Zr2GaC (R3m); HSE; computed bandgap energy: 0.00 eV